DFT results

PBEsol+U+V gives Ag₃F₈ (P-1) (element: Ag) a mean U_LR of 7.17 eV, a linear-response inter-site V averaged over the ligands of 1.10 eV and a fraction of d character at the top of the valence band in PBEsol+U+V of 14 %.
PBEsol+U+V predicts that VCrCl₄ (C2/c) (element: V) has a mean U_LR of 5.39 eV, a linear-response inter-site V averaged over the ligands of 0.23 eV and a fraction of d character at the top of the valence band in PBEsol+U+V of 39 %.
PBEsol+U+V gives PdNiCs₂F₆ (P4/mmm) (element: Pd) a mean U_LR of 6.01 eV, a linear-response inter-site V averaged over the ligands of 1.39 eV and a fraction of d character at the top of the valence band in PBEsol+U+V of 25 %.
PBEsol+U+V gives CrSrO₂ (P4/mmm) (element: Cr) a mean U_LR of 6.84 eV, a linear-response inter-site V averaged over the ligands of 1.20 eV and a fraction of d character at the top of the valence band in PBEsol+U+V of 24 %.